DFT results

compound; method; remark; result
non-crystalline Ge–As–Te–Se (16 at.% Ge, 20 at.% As, 35 at.% Te and 29 at.% Se); DFT (r2SCAN); a learned potential made the glass; static k value 17.927
a-W–Cu (57 at.% W and 43 at.% Cu); DFT (r2SCAN); a learned potential made the glass; "density 15.239 g/cm3; average coordination number 12.417; average bond length 2.737 Å; formation energy 0.416 eV atom⁻¹"